Relaxed structures from a DFT study of the reaction SiH2I2* → SiH2I* + I* on Ru/Si-terminated CsCl-type RuSi(110) precovered with 12.3 F per nm²

They can include metastable forms and reference structures, such as a clean host or a free molecule. Learned potentials proposed many of the starting structures, and made any amorphous part.

A slab (F12Ru32Si32), relaxed in rev-vdW-DF2 with the first 32 atoms held:
76
Lattice="10.1525 0 0 -3.3842 9.5719 0 0 0 22.5" pbc="T T F"
Ru 0.846 1.196 6
Si 3.384 1.196 6
Ru 5.922 1.196 6
Si 8.46 1.196 6
Si 0 3.59 6
Ru 2.538 3.59 6
Si 5.076 3.59 6
Ru 7.614 3.59 6
Ru -0.846 5.982 6
Si 1.692 5.982 6
Ru 4.23 5.982 6
Si 6.768 5.982 6
Si -1.692 8.375 6
Ru 0.846 8.375 6
Si 3.384 8.375 6
Ru 5.922 8.375 6
Si 0 0 8.072
Ru 2.538 0 8.072
Si 5.076 0 8.072
Ru 7.614 0 8.072
Ru -0.846 2.393 8.072
Si 1.692 2.393 8.072
Ru 4.23 2.393 8.072
Si 6.768 2.393 8.072
Si -1.692 4.786 8.072
Ru 0.846 4.786 8.072
Si 3.384 4.786 8.072
Ru 5.922 4.786 8.072
Ru -2.538 7.179 8.072
Si 0 7.179 8.072
Ru 2.538 7.179 8.072
Si 5.076 7.179 8.072
Ru 0.83 1.189 9.971
Ru 2.54 3.608 9.972
Ru 4.218 5.974 10.021
Ru 5.927 8.391 10.021
Ru 5.925 1.192 10.055
Si 0.029 3.57 10.1
Si 5.084 3.563 10.141
Ru 7.647 3.615 10.058
Ru -0.858 5.946 10.055
Si -1.664 8.378 10.145
Ru 0.849 8.376 10.058
Si 3.305 1.256 10.18
Si 3.461 8.322 10.178
Si 8.421 1.219 10.261
Si 1.66 6.016 10.26
Si 6.691 6.039 10.295
Si 4.925 0.105 12.037
Ru 2.398 0.089 12.062
Ru -0.667 2.323 12.14
Ru 4.119 2.494 12.063
Ru 0.968 4.652 12.14
Ru 5.83 4.719 12.098
Ru 2.578 7.213 12.081
Ru -2.502 7.285 12.1
Ru 4.213 9.526 12.079
Si -1.545 4.683 12.302
Si 3.418 4.868 12.718
Si 6.704 9.507 12.715
Si 1.742 2.38 12.93
Si 5.838 6.641 13.486
F 4.457 7.616 13.59
F 6.485 3.01 13.78
F -0.685 7.239 13.785
F 8.308 4.888 13.932
Si 7.923 2.187 13.96
Si 0.574 6.163 13.965
F 7.226 0.713 14.27
F 1.729 7.312 14.273
F 3.468 4.963 14.357
F 6.632 9.437 14.354
F 1.849 2.301 14.545
F 6.101 6.455 15.045
F 8.45 2.585 15.402
F 0.375 5.533 15.406
